First-principles data

At the r2SCAN+rVV10 level, a Pca2_1 ZrO2 (101) slab in vacuum (8 cation layers) (polar axis c, with 1 HCl taken up on each face per 37 Å² cell, faces named by its polarization as cut) (remark: not checked against measurements; the film left that phase as it relaxed, and what it became depends on the search) shows a surface excess stress per side of the slab, parallel to the 5.06 Å cell axis (negative if compressive) of -3.53 N/m, an excess in-plane normal force per unit width per face perpendicular to the 5.06 Å cell edge (positive in tension) of 0.76 N/m and an unsigned excess shear stress τ per film face along the cell's 5.06 Å side of 0.62 N/m.